DFT results

At the PBEsol level, ZrTa₃Al₂ (Fmm2) (constrained to the ZrTa₃Ga₂ lattice) shows a density of states N(E) averaged over approximately EF ± 0.2 eV of 0.466 states/eV per atom, a Drude ħω_p (rms average over x, y and z) of 2.895 eV and a direction-averaged resistivity scaling figure of merit (ρ0λ) of 21.71 10⁻¹⁶ Ω m².
At the HSE12s level, LaAl₂Sb (P4/mmm) (constrained to the LaSn₂Sb lattice) shows a density of states N(E) averaged over approximately EF ± 0.2 eV of 0.500 states/eV per atom and an average electron speed at the Fermi level of 7.008 10⁵ m/s.
At the HSE12 level, Pt₂ZnCu₅ (I4/mmm) shows a density of states N(E) averaged over approximately EF ± 0.2 eV of 0.145 states/eV per atom.
According to r²SCAN, Ni2AuSn2 (P3m1) (at 3 GPa) has a density of states N(E) averaged over approximately EF ± 0.2 eV of 0.372 states/eV per atom.
According to SOGGA, TaSe2 (R-3m) (+1.12% shear strain between [1-100] and [11-20]) has a density of states N(E) averaged over approximately EF ± 0.2 eV of 0.552 states/eV per atom and an average electron speed at the Fermi level of 4.931 10⁵ m/s.
At the vdW-DF-cx level, YScGa (P4/nmm) shows a density of states N(E) averaged over approximately EF ± 0.2 eV of 1.524 states/eV per atom.
At the SCAN+rVV10 level, Sc₃CoAl₃Ge₂ (P6̄2m) (+1.5% biaxial strain parallel to (101̄0), zero out-of-plane strain) shows a density of states N(E) averaged over approximately EF ± 0.2 eV of 0.293 states/eV per atom, a strain energy of 5.243 meV per atom and an average in-plane normal stress (+ tensile, − compressive) of 3.815 GPa.
According to TPSS, MoPt₂Au (P4/mmm) has a density of states N(E) averaged over approximately EF ± 0.2 eV of 0.652 states/eV per atom and an average electron speed at the Fermi level of 4.805 10⁵ m/s.
At the AM05 level, MAX-phase Mo₂GaC (uniaxially strained by +2% along [11̄00], zero transverse strain) shows a density of states N(E) averaged over approximately EF ± 0.2 eV of 0.571 states/eV per atom, a strain energy of 4.800 meV per atom and a σ_uniaxial (tensile > 0) of 6.173 GPa.
At the r2SCAN-L level, Mn2RhB2 (Cmmm) (+4.5% shear strain between [010] and [001]) shows a density of states N(E) averaged over approximately EF ± 0.2 eV of 0.469 states/eV per atom, a spin polarization near EF of -6.35 % and a largest local magnetic moment (spin contribution) of 2.866 μB.
At the AM05 level, TiVSi (P4/nmm) (-1% uniaxial strain along [100]) shows a density of states N(E) averaged over approximately EF ± 0.2 eV of 0.516 states/eV per atom, a strain energy of -0.169 meV per atom and a σ_uniaxial (tensile > 0) of 0.404 GPa.
According to HISS, TiIr₂In (I4/mmm) has a density of states N(E) averaged over approximately EF ± 0.2 eV of 0.203 states/eV per atom and an average electron speed at the Fermi level of 9.268 10⁵ m/s.
At the HSE06 level, TaW₂ (Cmcm) shows a density of states N(E) averaged over approximately EF ± 0.2 eV of 0.369 states/eV per atom.
According to r²SCAN, ZrAuAl5 (P4/mmm) has a density of states N(E) averaged over approximately EF ± 0.2 eV of 0.422 states/eV per atom.
According to r2SCAN+D3(BJ), Ti₄In₃ (P6/mmm) has a density of states N(E) averaged over approximately EF ± 0.2 eV of 0.485 states/eV per atom.
At the HSE06 level, TiNi2 (Cmcm) (+1% uniaxial strain along [010]) (remark: doubtful: the average over energy may be far from the value at the Fermi level itself, and can even change the other way) shows a density of states N(E) averaged over approximately EF ± 0.2 eV of 0.536 states/eV per atom.